DFT results

At₂Hg [I4̄2d, no. 122] by PBEsol (remark: doubtful) → mean clamped-ion dielectric constant 8.307, long-wavelength index of refraction (isotropic average) 2.882
CdZrN2 [I41/amd] by PET-OMat-S (machine-learned potential) → lowest optical-branch frequency at the BZ center (negative for an imaginary mode) -84.83 1/cm
Cu₃Ni₂Pd₄Sn₃ [P3m1, no. 156] by PET-MAD-S 1.6 (machine-learned potential) → average volume per atom 15 Å³ per atom
Ca2MgSi2O7 [P-421m] by PBEsol → a-axis length 7.824 angstrom, c 4.982 angstrom, crystal density 2.969 g/cm³, ⟨dNN⟩ 1.779 angstrom [lab value: a = 7.843, c = 5.01 Å (akermanite (melilite type)), density = 2.944 g/cm³ (akermanite, from X-ray cell)]
UNCl [P4/nmm], +3% uniaxial strain along [001], other dimensions held by HISS → largest atomic spin magnetic moment 1.595 Bohr magnetons
antifluorite GeMg₂, (111)-plane biaxial strain: +1% by HSE06 → average volume per atom 22 Å³ per atom
ilmenite LiNbO₃, under +3.6% shear between [11̄00] and [0001] by HSE06 → calculated Eg 5.6 eV [lab value: unstrained LiNbO3 (R3c): optical gap = 3.81 eV (powder, direct allowed Tauc fit, UV-Visible Tauc plot)]
Cs2Rb2TeSe [Aem2] by MACE-MPA-0+D3(BJ) (machine-learned potential) → average volume per atom 49 Å³ per atom
Bi₂Ti₃VZr₃ [P6̄2m, no. 189] by PET-OMat-S (machine-learned potential) → isotropic shear modulus μ (Hill approximation) 38.68 GPa, Young's modulus (Voigt–Reuss–Hill average) 101.8 GPa, c11 138.2 GPa, c12 72.11 GPa, c13 77.40 GPa, c33 107.8 GPa
AsS₂ [C2/m, no. 12], using the SbS₂ cell parameters by mTASK → calculated lowest direct band-gap energy E_dir 1.913 eV
Al₂CoCu₂ [I4/mmm, no. 139] by PET-OMat-S (machine-learned potential) → average volume per atom 13 Å³ per atom
BaCa₂Sn [Cmcm, no. 63] by HSE06 → incompressibility 23 GPa
B₃InN₄ [Amm2, no. 38], (010)-plane biaxial strain: -0.75% by B1WC → calculated Eg 1.8 eV
C₄HfNbTaW [Cm, no. 8], -1.5% uniaxial deformation along [001] by r²SCAN → a-axis length 10.53 angstrom, cell length b 3.175 angstrom, c 5.404 angstrom, crystal density 12.76 g/cm³, ⟨dNN⟩ 2.200 angstrom, smallest first-neighbour distance of tantalum 2.194 angstrom
AgAl₈Pt₃Ru₄ [I4/mmm, no. 139] by r2SCAN-L → average DOS within approximately ±0.4 eV of the Fermi level 0.309 states/eV per atom
Al₂S₂Se₃ [Cm, no. 8], using the Ga₂Se₃S₂ cell parameters by r²SCAN → isotropic shear modulus μ (Hill approximation) 23.90 GPa, Young's modulus (Voigt–Reuss–Hill average) 53.32 GPa, νH 0.115, isotropic aggregate VP 3.948 km/s, S-wave velocity of the polycrystalline material 2.604 km/s
Hg₃SeTe₂ [I4̄m2, no. 119], 2 GPa by PBEsol → a-axis length 4.484 angstrom, c 18.79 angstrom, crystal density 8.230 g/cm³, ⟨dNN⟩ 2.715 angstrom, smallest first-neighbour distance of tellurium 2.776 angstrom, longest Te–neighbour distance in the first coordination sphere 2.777 angstrom
KLaO₆SnZr [I4̄, no. 82], (110)-plane biaxial strain: +2% by r²SCAN (remark: doubtful) → electron effective mass m* 0.75 m_e
Ag₄Ba₂BiSn₃ [P4̄m2, no. 115] by HSE06 → calculated Eg 0.0 eV
ordered Zr₀.₅Ti₀.₅S₂ [P2/m, no. 10], (100)-plane biaxial strain: +3% by r2SCAN+D3(BJ) → ΔE vs. the undeformed cell 18.87 meV atom⁻¹, mean in-plane stress σ∥ (positive = tensile) 4.741 GPa
CoIrLa [Imma, no. 74] by r2SCAN+SOC → average DOS within approximately ±0.2 eV of the Fermi level 0.945 states/eV per atom
Ba2LaNbO6 [C2/m], +1.5% uniaxial strain along [010] by HSE06 → calculated Eg 4.6 eV
Cu₃NiPt₄ [P4/mmm, no. 123], +1.5% uniaxial deformation along [100] by PBEsol → magnetization M 0.2 μ_B/atom
NbSi [F-43m] by r²SCAN → heat of formation 0.9 eV per atom